Calculated properties

Compound	Functional	Remark	Barrier height from the separately adsorbed reactants [eV]
reaction Al(C2H5)3I* + Cu* → Al(C2H5)2I* + Cu(C2H5)* on Al/Cu-terminated θ-CuAl2(101)	rev-vdW-DF2	this method missed its lab check; a lower path, on which other bonds change too, may exist; only an estimate, as no saddle converged	0.55